{"compound": "aqueous reaction H6F2O4Si4 (SMILES F[Si]1(F)O[SiH2]O[SiH2]O[SiH2]O1) + H3PO4 → SiF2(OP(O)(OH)2)(OSiH2OSiH2OSiH2OH)", "system": "1 M in pure H2O, no dissociation, no explicit solvent waters", "method": "r2SCAN-D4/SMD//B3LYP-D4", "remark": "checked against only a few measurements", "Gibbs energy of reaction at 25 °C [kJ/mol]": 32.5}
{"compound": "the aqueous reaction H2O2 + Sn(OH)3(OSnF(OH)2) → SnF(OH)2(OOH) + Sn(OH)4", "system": "undissociated molecules at 1 mol/L in pure water, no explicit solvent", "method": "DLPNO-CCSD(T)/CBS//B3LYP-D4 plus ωB97M-V/SMD solvation", "remark": "checked against only a few measurements", "Gibbs energy of reaction at 25 °C [kJ/mol]": 22.3}
{"compound": "H2O2(aq) + Ga(OH)2(OGaCl2(H2O))(H2O)(aq) → GaCl2(OOH)(H2O)(aq) + Ga(OH)3(H2O)(aq)", "system": "1 M in pure H2O, no dissociation, no explicit solvent waters", "method": "PBE0-D3(BJ)/SMD//B3LYP-D4", "remark": "checked against only a few measurements", "Gibbs energy of reaction at 25 °C [kJ/mol]": 59.1}
{"compound": "aqueous reaction between Si(OH)3(OC(O)(CH3)) and HF yielding CH3COOH plus SiF(OH)3", "system": "1 M in pure H2O, no dissociation, no explicit solvent waters", "method": "r2SCAN-D4/SMD//B3LYP-D4", "remark": "checked against only a few measurements; the continuum hydrates HF too weakly", "Gibbs energy of reaction at 25 °C [kJ/mol]": -60.9}
{"compound": "formation of SiH(GeH3)2(ONH2) and GeH4 from NH2OH and SiH(GeH3)3 in aqueous solution", "system": "1 M in pure H2O, no dissociation, no explicit solvent waters", "method": "PBE0-D3(BJ)/SMD//B3LYP-D4", "remark": "checked against only a few measurements", "Gibbs energy of reaction at 25 °C [kJ/mol]": -23.8}
{"compound": "formation of SiH(OH)(ONH2)(SiH3) and SiH4 from NH2OH and SiH(OH)(SiH3)2 in aqueous solution", "system": "1 M in pure H2O, no dissociation, no explicit solvent waters", "method": "r2SCAN-D4/SMD//B3LYP-D4", "remark": "checked against only a few measurements", "Gibbs energy of reaction at 25 °C [kJ/mol]": -93.6}
{"compound": "formation of H2SO4 and SiH(GeH3)2(OGeH3) from S(O)2(OH)(OOH) and SiH(GeH3)3 in aqueous solution", "system": "1 M in pure H2O, no dissociation, no explicit solvent waters", "method": "DLPNO-CCSD(T)/CBS//B3LYP-D4 plus ωB97M-V/SMD solvation", "remark": "checked against only a few measurements", "Gibbs energy of reaction at 25 °C [kJ/mol]": -434.3}
{"compound": "the aqueous reaction S(O)2(OH)(OOH) + GeH2(SiH3)2 → H2SO4 + GeH(OH)(SiH3)2", "system": "undissociated molecules at 1 mol/L in pure water, no explicit solvent", "method": "PBE0-D3(BJ)/SMD//B3LYP-D4", "remark": "checked against only a few measurements", "Gibbs energy of reaction at 25 °C [kJ/mol]": -363.8}